1. diamond cubic silicon (space group #227), C_Si-H_i, q = -1, C3v: HSE06 at r2SCAN's lattice defect bond length d_C-H from a single-k-point calculation in the 64-site supercell 1.133 Å
2. Ru(0001) fully covered with fcc-site H, C atom (in C7H20NSi, which has no bond to the surface; bonded to 3 H and Si; C-Si 1.87 Å) of reacted SiMe3(NEt2) (turned into C7H20NSi (with H from the slab, with no bond to the surface)), adsorbed at a surface density of 0.99 × 10¹⁴ per cm²: r2SCAN+rVV10 (remark: other products may be lower) interatomic distance between bonded C and H atoms 1.09 Å, perpendicular height above the outermost heavy atom of the adsorbate-free substrate 6.3 Å
3. gaseous (1,5-cyclooctadiene)dimethylplatinum (PtMe2(cod)), C atom (bonded to 3 H and Pt; one of 2 alike), isolated molecular species: r2SCAN+rVV10 interatomic distance between bonded C and H atoms 1.09 Å, interatomic distance between bonded C and Pt atoms 2.06 Å
4. clean α-Al2O3(0001), C atom (bonded to H, C and S; C-C 1.39 Å, C-S 1.70 Å) of intact adsorbed thiophene, adsorbed at a surface density of 0.73 × 10¹⁴ per cm²: r2SCAN+rVV10 interatomic distance between bonded C and H atoms 1.08 Å, perpendicular height above the outermost heavy atom of the adsorbate-free substrate 2.6 Å
5. amorphous SiO2 surface with OH at an areal density of 4.1 nm⁻², C atom (in a molecule with no bond to the surface; bonded to 3 H and C; 0.5 Å below the adsorbate-free surface's top heavy atom) of intact adsorbed GaEt3, adsorbed at a surface density of 0.69 × 10¹⁴ per cm²: r2SCAN+rVV10 (remark: one small patch, and a learned potential made the glass; the surface is metastable, as it has a lower form) interatomic distance between bonded C and H atoms 1.10 Å, C–C bond length 1.53 Å
6. Ir(111) surface with a 1/4 ML (2×2) oxygen overlayer in fcc hollow sites, C atom (bonded to H, 2 C and Ru, and to Ir of the surface) of intact adsorbed Ru(EtCp)2, adsorbed at a surface density of 0.98 × 10¹⁴ per cm²: r2SCAN+rVV10 (remark: partly dissociated, with a bond stretched by over 18%) interatomic distance between bonded C and H atoms 1.28 Å, C–C bond length 1.47 Å, interatomic distance between bonded C and Ru atoms 2.19 Å, length of the C-Ir bond to the substrate 2.10 Å, perpendicular height above the outermost heavy atom of the adsorbate-free substrate 1.0 Å
7. clean (110) surface of molybdenum, C atom (in C6H5S; bonded to H and 2 C, and to Mo of the surface; C-C 1.43 to 1.44 Å, C-surface Mo 2.55 Å; one of 2 alike) of reacted PhSH (split into C6H5S (on Mo) and H (on Mo)), adsorbed at a surface density of 0.89 × 10¹⁴ per cm²: r2SCAN+rVV10 (remark: other products may be lower) interatomic distance between bonded C and H atoms 1.09 Å, perpendicular height above the outermost heavy atom of the adsorbate-free substrate 2.2 Å
8. bare monoclinic-phase HfO2 (001) substrate, C atom (bonded to 2 H, O and C) of intact adsorbed EtOH, adsorbed at a surface density of 0.95 × 10¹⁴ per cm²: r2SCAN+rVV10 (remark: the surface is metastable, as it has a lower form; at best metastable, as a reacted form is lower) interatomic distance between bonded C and H atoms 1.09 Å, interatomic distance between bonded C and O atoms 1.47 Å, C–C bond length 1.51 Å, perpendicular height above the outermost heavy atom of the adsorbate-free substrate 2.0 Å